Computed values

At the r2SCAN level, AlPO4 (C2/m, #12) shows a volumetric mass density of 3.48 g/cc, an energy above the convex hull of competing phases of 81 meV atom⁻¹ and a cohesive energy Ec of 5.84 eV/atom. When AlPO4 (phase not stated) is measured, the density is 2566 kg/m³ (298 K).